## gaseous IrS3⁻, anion of: iridium trisulfide
ωB97M-V//ωB97X-D3(BJ) results
ground-state spin multiplicity: 3

## molybdenum disilicide in #139, freestanding (110) thin film (t = 0.23 nm), 1 monolayer
PBEsol on rescaled r²SCAN geometries results
remark: this method missed its lab check on elements' work functions
work function: 4.77 eV

## HfF4(100) carrying one additional HfF4 formula unit, ligand transfer F* + BCl3 → Cl* + BFCl2, which hands Cl to the added Hf atom (originally bonded to 6 F), cell area 1.52 nm²
transition-state theory on r²SCAN+rVV10 results
remark: this method missed its lab check on barriers; a higher saddle may lie on the way
log10 of the rate of crossing the barrier in s⁻¹ (from the gas at 1 Torr, per free site, 150 °C): 4.5
log10 of the rate of crossing the barrier in s⁻¹ (from the gas at 1 Torr, per free site, 250 °C): 3.8
log10 of the rate of crossing the barrier in s⁻¹ (from the gas at 1 Torr, per free site, 350 °C): 3.3
log10 of the rate constant of crossing the barrier in s⁻¹ (from the adsorbed state, 150 °C): 7.4
log10 of the rate constant of crossing the barrier in s⁻¹ (from the adsorbed state, 250 °C): 8.7
log10 of the rate constant of crossing the barrier in s⁻¹ (from the adsorbed state, 350 °C): 9.6

## reaction C2F5CH=CH2(g) + e⁻ → CF3CF2CHCH(g) + H⁻(g), parent molecule: 3,3,4,4,4-pentafluoro-1-butene
PBE0-D3(BJ)//ωB97X-D3(BJ) results
remark: not checked against measurements
thermochemical threshold energy at 0 K: 4.06 eV

## N vacancy close to the Si3N4/Al0.25Ga0.75N interface for the two polar orientations of Al0.25Ga0.75N, 4.0 Å into amorphous Si3N4 from interface 2 (N face, (000-1), of Al0.25Ga0.75N), site bonded to 3 Si
HSE06 results
remark: one site in one model; a metastable level; this method missed its lab check
vertical level above valence band of Al0.25Ga0.75N (charge +2 to +1): 2.99 eV
relaxation energy after the vertical transition (charge +2 to +1): 1.54 eV
vertical level above valence band of Al0.25Ga0.75N (charge +1 to +2): 0.33 eV
relaxation energy after the vertical transition (charge +1 to +2): 1.13 eV
mass-weighted displacement ΔQ between the charge states (+2/+1): 3.3 amu^½ Å

## homogeneous gas-phase protolytic reaction between Nb(CH3)3Cl2 and HCl producing Nb(CH3)2Cl3 and CH4
PW6B95-D3(BJ)//ωB97X-D3(BJ) results
remark: the same calculation in ωB97M-V missed its lab check on activation energies
activation enthalpy at 298 K (from separated reactants, singlet path): 33.8 kJ/mol

## gas-phase reaction HfCp2H2 → HfCp2H + H
ωB97M-V//PBE0-D3(BJ) results
remark: not checked against measurements
bond dissociation enthalpy at 298 K: 312.0 kJ/mol
Gibbs energy of reaction at 298 K and 1 bar: 276 kJ/mol
Gibbs energy of reaction at 500 K and 1 bar: 252 kJ/mol
Gibbs energy of reaction at 700 K and 1 bar: 228 kJ/mol

## substitutional Cd on the Al site at the 180° domain wall lying in the (10-10) plane of wurtzite AlN, IDB*-type inversion domain wall (zigzag), defect in the -1 charge state, areal defect density 1/93 Å⁻²
HSE06 on r²SCAN+rVV10 geometries results
remark: not checked against measurements; uncorrected for its images' field, which can attract the wall
binding energy to the wall (positive if they attract): 0.046 eV
size of its energy difference between the two domains: 0.000 eV

## substitutional Mo on Ni sites at the (110) twin boundary of MnP-type NiSi, solute coverage of one atom per 0.68 nm²
r²SCAN results
remark: not checked against measurements
segregation energy from a substitutional site in bulk NiSi (negative if bound) (most stable site): -0.42 eV

## free-standing (110) film of 14 cation layers cut from zinc blende (F-43m) ZnO, indexed with a = 4.5 Å, b = 4.5 Å, c = 4.5 Å, no adsorbates
r²SCAN+rVV10 results
remark: not checked against measurements
effective coordination number in cation layer 7 (counted from the surface, mean of both faces): 4.0

## the gas-phase reaction AlH2Cp → AlHCp + H
RPBE//PBE0-D3(BJ) results
remark: not checked against measurements
reaction enthalpy at 298 K: 300.5 kJ/mol

## a-InGaZnO4 obtained at a quenching rate of 3 K ps⁻¹, O atom (bonded to 2 In and 1 Ga; 3.02 Å from the defect) at an O vacancy holding two H (charge +2; as one H on metal and a hydroxyl; the missing O was bonded to 2 In and 1 Zn; nearest metals In at 2.1 Å, Zn at 2.1 Å, In at 2.2 Å, Ga at 2.9 Å and Zn at 3.4 Å)
r²SCAN results
remark: such values missed their lab check; a learned potential made the glass
quadrupole coupling C_Q of ¹⁷O: 5.09 MHz
field-gradient asymmetry η: 0.26

## gaseous RhO(OH)2⁻, singlet, anion of: dihydroxooxorhodium
PBE0-D3(BJ)//ωB97X-D3(BJ) results
remark: a ground state's spin is unsure
electronic energy of the triplet relative to the singlet: -0.02 eV

## Si(100)-(2×1):H with H–Si–Si–H dimers, C atom (in C13H17HfO; bonded to 3 H and C; 6.1 Å above the adsorbate-free surface's top heavy atom) of the adsorbed product of the step Si-H* + Hf(MeCp)2Me(OMe) → Si-Hf(MeCp)2(OMe)* + CH4, 0.85 nm⁻² coverage
PBEsol ΔSCF on r²SCAN+rVV10 geometries results
remark: not checked against measurements; the product may have lower forms
core-level C 1s binding-energy shift (relative to C bonded to 3 H and C in gaseous Hf(MeCp)2Me(OMe)): 0.19 eV

## copper dialuminide in #140, iridium dopant on an aluminum site, element-rich limits at μi = μi(pure element) or where a vacancy formation energy reaches zero, other compounds neglected
r²SCAN results
remark: not checked against measurements
solution energy (Cu-rich, Ir from bulk Ir): -0.71 eV
solution energy (Al-rich, Ir from bulk Ir): -0.46 eV

## a single Sn adatom on α-cristobalite SiO2(101) with 4.9 F per nm², unreacted with the surface
PBEsol results
remark: the same calculation in r2SCAN+rVV10 missed its lab check; the program warned about an electronic state
binding energy against the free atom (positive if bound): 0.16 eV

## non-polar orthorhombic (Pbcn) HfO2 with La on 6.25% of the cation sites and Mo on 3.12% of the cation sites, stress-free, one quasi-random Hf29La2MoO64 cell
r²SCAN results
remark: not checked against measurements
energy relative to the polar Pca21 phase: 15.2 meV per formula unit

## Ni_Si in ScSi(010) (Sc-terminated, site depth 2.1 Å), axes c < a < b
r²SCAN+rVV10 on rescaled rev-vdW-DF2 geometries results
remark: the same calculation in rev-vdW-DF2 missed its lab check on pure metals
substitution energy (Ni taken from ferromagnetic solid Ni, Si returned to solid Si): 0.67 eV

## gas-phase dissociative ionization e⁻ + InH3(NMe3) → InH3 + NMe3⁺ + 2 e⁻
r²SCAN-D4//ωB97X-D3(BJ) results
remark: not checked against measurements
thermochemical threshold energy at 0 K: 8.40 eV

## the bcc Mo(110) / 7 atomic planes of N-terminated WC-type TaN(0001) / bcc Mo(110) junction, listed from the bottom up, matched at 15:14:15 surface cells, strained by up to 0.9%, close-packed rows parallel
PBEsol + Landauer transport results
remark: the same calculation in r2SCAN missed its lab check on sharp joins of pure metals; an idealized interface
specific resistance: 17.2 fΩ m²
mean electron reflection probability: 95.4 %
Landauer conductance per area: 0.05543 ×10¹⁵ S/m²

## isolated Sb atom on a suspended pristine 1T-PtSe2 monolayer
RPBE on r²SCAN+rVV10 geometries results
remark: the same calculation in r2SCAN+rVV10 missed its lab check; may not be converged; a lower state that displaces an atom of the sheet isn't counted
binding energy (at its deepest site, against the free atom, positive if bound): 0.42 eV

## amorphous In-Ga oxide (In:Ga = 1:2), O atom (neighbours Ga at 1.82 Å (which has 3 O), Ga at 1.92 Å (4 O), In at 2.11 Å (6 O); 3.21 Å from the defect) at an O vacancy (charge +1; the missing O was bonded to 3 Ga; nearest metals Ga at 2.0 Å, Ga at 2.1 Å, Ga at 2.4 Å, Ga at 2.8 Å and Ga at 3.3 Å)
HSE06 on r²SCAN geometries results
remark: not checked against measurements; a learned potential made the glass; this form is never the stable one in HSE06
isotropic ¹⁷O hyperfine coupling: -29.1 MHz
principal ¹⁷O hyperfine value (smallest in size): -20.7 MHz
principal ¹⁷O hyperfine value (middle in size): -20.9 MHz
principal ¹⁷O hyperfine value (largest in size): -45.8 MHz

## 2-atom Cu nanocluster on a single-layer 1T-SnS2 nanosheet, lowest-energy structure found, unreacted with the surface
PBEsol results
remark: the same calculation in r2SCAN+rVV10 missed its lab check; a much lower form may have been missed; the flat form isn't level
binding energy per atom against isolated adatoms (positive if bound): -0.19 eV
energy to detach one atom as an isolated adatom: -0.37 eV
energy per atom relative to the bulk metal: 0.91 eV
binding energy per atom against free atoms (positive if bound): 3.17 eV

## tungsten in #229, [110] tensile deformation with full transverse and shear relaxation
r²SCAN results
remark: not checked against measurements; in r2SCAN an instability sets in before the peak
engineering tensile strain at the peak stress: 27.5 %

## 4H-silicon carbide in #186, zirconium dopant on a carbon site, 4H polytype, C k site, charge state +1, 1 unpaired electron, Zr relaxed off-site, free-carrier scattering neglected, defect concentration 1×10²⁰ cm⁻³
HSE06 (partly with r²SCAN force constants) + T-matrix and Boltzmann transport results
remark: the same calculation in r2SCAN missed its lab check on dopants that give free carriers; leaves out scattering by the defect's spin or reorientation; from a small supercell, whose images affect the defect strongly
mean phonon-defect scattering rate from the mass change alone (2 THz): 0.69 ns⁻¹
mean phonon-defect scattering rate from the mass change alone (3 THz): 4.8 ns⁻¹
mean phonon-defect scattering rate from the mass change alone (4 THz): 26 ns⁻¹
mean phonon-defect scattering rate from the mass change alone (6 THz): 340 ns⁻¹
mean phonon-defect scattering rate from the mass change alone (8 THz): 96 ns⁻¹
mean phonon-defect scattering rate from the mass change alone (12 THz): 70 ns⁻¹

## β-silicon nitride in #176, arsenic dopant on a silicon site, M_tot = 1 μ_B at q = -2, M_tot = 0 μ_B at q = -3
DD-r²SCAN results
remark: it has rearranged away from the named sites; one charge is never the lowest (negative U)
transition level above valence band (-2/-3): 5.42 eV
transition level below conduction band (-2/-3): 1.53 eV

## amorphous In-Ga-Zn oxide (In:Ga:Zn = 2:2:1), O atom (bonded to 2 Ga and 1 Zn at 1.82 to 1.98 Å), defect-free, quenched sample 4
r²SCAN with semicore states results
remark: such values missed their lab check; a learned potential made the glass
quadrupole coupling C_Q of ¹⁷O: 5.16 MHz

## SrHfO3-based perovskite alloy with 1 Ga on the Hf sublattice and 1 F on the O sublattice per 8 formula units, 0 K clamped monodomain response, lowest-energy atomic arrangement found, zero-stress geometry in P1, axes apc ≤ bpc ≤ cpc
r²SCAN+rVV10 with PBEsol's Born charges and ε∞ results
remark: this method missed its lab check
mean static permittivity: 26.0
static permittivity along a: 25.4
static permittivity along b: 25.0
static permittivity along c: 27.6

## amorphous indium zinc oxide with an atomic In:Zn ratio of 1:5, In atom (bonded to 5 O at 2.10 to 2.23 Å), quenched, defect-free, sample ID 2
r²SCAN with semicore states results
remark: such values missed their lab check, which had only other elements; a learned potential made the glass
quadrupole coupling C_Q of ¹¹⁵In: 198 MHz

## amorphous In-Ga-Zn oxide (In:Ga:Zn = 3:1:2), O atom (neighbours Ga at 1.84 Å (which has 5 O), In at 2.07 Å (4 O), In at 2.15 Å (6 O); 3.86 Å from the defect) at interstitial H (charge -1; as H on metal; nearest metals Zn at 1.7 Å, In at 1.9 Å, In at 2.8 Å, Zn at 3.0 Å and Zn at 3.2 Å)
r²SCAN results
remark: not checked against measurements; a learned potential made the glass; usually not the lowest form at this charge; includes a lasting rearrangement of the glass; without the cell's charged background, about 0.2 eV higher per unit of positive charge; with the core hole its sign may differ
initial-state O 1s binding-energy shift (relative to its element's mean in the defect-free film): -0.23 eV
initial-state O 1s binding-energy shift (relative to the same atom without the defect): 0.25 eV

## the gas-phase dissociative ionization e⁻ + InMe2Ph → InMe2⁺ + Ph + 2 e⁻
r²SCAN-D4//ωB97X-D3(BJ) results
remark: not checked against measurements
thermochemical threshold energy at 0 K: 8.76 eV

## amorphous Al2O3 with 7.2 OH groups/nm², surface O atom (bonded to H and 2 Al; donating an H bond to O; 2.5 Å below the adsorbate-free surface's top heavy atom) beside the adsorbed product of the step O-H* + HfCl4 → O-HfCl3* + HCl, 0.90 nm⁻² coverage
HSE06 ΔSCF on r²SCAN+rVV10 geometries results
remark: its lab check passed, but had no case like this; one small patch, and a learned potential made the glass; the surface is metastable, as it has a lower form; the product may have lower forms
core-level O 1s binding energy (from the vacuum level of the adsorbate-free surface, calibrated to one measured line): 537.92 eV
core-level O 1s binding-energy shift (relative to the substrate's own line): 1.93 eV